First-principles data

When the etch step (*Ge)2(*GeCl)SiCl → the surface without it + SiCl2(g) (SiCl2 leaving, with its neighbour's Cl; Ge in place of three of the site's Si neighbours) on Si(100)-(2×1), with one Cl on each dimer atom (1.18 nm² cell) is calculated with RPBE//r²SCAN+rVV10 (remark: r2SCAN+rVV10 missed its lab check on barriers; for the first to leave a perfect terrace), the E_a is 3.42 eV, the reverse activation barrier relative to the adsorbed products is 0.40 eV and the overall barrier height with desorption, max(E_j − E_i) for state j after state i is 3.42 eV.

When the reaction O-Hf(C5H5)(NMe2)2* + H → O-Hf(C5H5)(NMe2)* + HNMe2 (ligand's removal by a hydrogen atom; following O-H* + HfCp(NMe2)3 → O-Hf(C5H5)(NMe2)2* + HNMe2; the grafted Hf is bonded to one O of the surface) on α-cristobalite SiO₂(101) surface with a single-silanol density of 4.9 nm⁻² (surface supercell of 1.63 nm²) is calculated with RPBE//r²SCAN+rVV10 (remark: not checked against measurements; the surface has already gained unpaired spins), the E_a from the adsorbed state is 0.16 eV.